Tl₂In₃Cl₂Br₃ [Cm] | r2SCAN (remark: doubtful: the cell and its end members may not have kept one structure) | mixing enthalpy with respect to C2/m Tl₅Cl₂Br₃ and C2/m In₅Cl₂Br₃: 0.543 meV/atom